Compound	Symmetry	Theory	Result
Sr4Au2N	I4/mmm	r²SCAN	Im ε_inter at ħω = 3 eV 4.1; Im ε_inter at ħω = 5 eV 5.1
Ba2Co2ClF7	P21/m	r2SCAN+U	second-order elastic constant C46 -3.8 GPa